DFT-r2SCAN predicts that Nb₇Ru₆B₈ (niobium ruthenium boride) [No. 175] has a shear modulus of elasticity of 170 GPa and a modulus of elasticity of 426 GPa. DFT-r2SCAN predicts that BaAg₂Zn₃ intermetallic [No. 191] has a shear modulus of elasticity of 21 GPa and a modulus of elasticity of 57 GPa. DFT-r2SCAN predicts that VSiAs [No. 129] has a shear modulus of elasticity of 123 GPa and a modulus of elasticity of 293 GPa. DFT-r2SCAN predicts that LuIr₂Si (lutetium iridium silicide) [No. 141] has a shear modulus of elasticity of 66 GPa and a modulus of elasticity of 177 GPa. r²SCAN+U gives BaY2NiO5 [Immm] a shear modulus of elasticity of 76 GPa and a modulus of elasticity of 195 GPa. DFT-r2SCAN predicts that BaC4O4 [I4/mcm] has a shear modulus of elasticity of 20 GPa and a modulus of elasticity of 52 GPa. r²SCAN+rVV10 gives K2Ge2O5 [Cc] a shear modulus of elasticity of 24 GPa and a modulus of elasticity of 59 GPa. DFT-r2SCAN gives Ag₂InGaO₄ (silver indium gallium oxide) [No. 10] a shear modulus of elasticity of 39 GPa and a modulus of elasticity of 107 GPa. DFT-r2SCAN gives scheelite-type YAsO₄ [No. 88] a shear modulus of elasticity of 77 GPa and a modulus of elasticity of 198 GPa. r²SCAN+rVV10 gives ZrTeSe [No. 156] a shear modulus of elasticity of 21 GPa and a modulus of elasticity of 51 GPa. DFT-r2SCAN predicts that Pr₅As₄Te [No. 71] has a shear modulus of elasticity of 46 GPa and a modulus of elasticity of 113 GPa. DFT-r2SCAN predicts that TiVB4 [Immm] has a shear modulus of elasticity of 263 GPa and a modulus of elasticity of 599 GPa.